formula; space group; functional; result
Cs2ZrBr4Cl2; C2/m, No. 12; r2SCAN+rVV10; "average QTAIM atomic volume of Cs 37.1 Å^3; average QTAIM atomic volume of Zr 12.3 Å^3; average QTAIM atomic volume of Br 36.8 Å^3; average QTAIM atomic volume of Cl 32.1 Å^3"
AgPbBr4; P2_1/c, No. 14; r2SCAN+rVV10; "average QTAIM atomic volume of Ag 17.9 Å^3; average QTAIM atomic volume of Pb 25.0 Å^3; average QTAIM atomic volume of Br 36.0 Å^3"
Sc5TiN6; C2/m; r2SCAN; "average QTAIM atomic volume of Sc 8.6 Å^3; average QTAIM atomic volume of Ti 7.9 Å^3; average QTAIM atomic volume of N 13.5 Å^3"
MgTa4Ir5; P4/mmm, No. 123; r2SCAN; "average QTAIM atomic volume of Mg 5.0 Å^3; average QTAIM atomic volume of Ta 12.6 Å^3; average QTAIM atomic volume of Ir 20.4 Å^3"